DFT results

Calculations on a single gas-phase pair of neutral He and Li atoms (lowest electronic state found, positive when Li carries the partial positive charge) with scalar-relativistic r2SCAN yield a dipole moment (0.25 Å apart) of 1.21 D, a dipole moment (0.3 Å apart) of 0.33 D, a dipole moment (0.35 Å apart) of -0.15 D, a dipole moment (0.4 Å apart) of -0.53 D, a dipole moment (0.45 Å apart) of -0.88 D and a dipole moment (0.5 Å apart) of -1.19 D.
Calculations on gaseous NbI4 (name: niobium tetraiodide) with ωB97M-V without VV10//ωB97X-D3(BJ) yield a dipole moment of 0.00 D.